DFT results

B3LYP-D4/C-PCM with no outer waters gives the [Ga(C2H4NO2)(H2O)4]²⁺ complex in water (octahedral, singlet, ligand bound by 1 amine N and 1 carboxyl O; ligand, in any protonation state: glycinate) a bond distance d(O–H) for the H with the most positive atomic charge of 0.974 angstrom, a ZPE correction of 454.1 kJ mol⁻¹ and a CN(Ga) of 6.
r2SCAN+rVV10 gives TiCl4 adsorbed on W(110)-(2×1)-O with 0.5 ML O in threefold hollows (molecular adsorption, coverage 0.88 nm⁻²) (remark: partly dissociated, with a bond stretched by over 18%; at best metastable, as a reacted form is lower in r2SCAN+rVV10) a net atoms-in-molecules (Bader) charge on the adsorbate of -0.15 e and a ΔWF on adsorption of 0.30 eV.
ωB97M-V//ωB97X-D3(BJ) gives the unimolecular decomposition of the free PbOF cation to O + PbF⁺ (remark: not checked against measurements; a ground state's spin is unsure) a dissociation energy D_0 of 0.44 eV.
r2SCAN+rVV10 predicts that the (11-20) 180° domain wall in wurtzite ZnO (a-plane (armchair) inversion domain boundary, -4% basal-plane biaxial strain) has a mean bond length dav of Zn away from the domain wall of 1.943 angstrom, an average length of the bonds formed by Zn at the domain boundary of 1.937 angstrom and a mean bond length lav of Zn at the top of the barrier to domain-wall motion of 1.933 angstrom.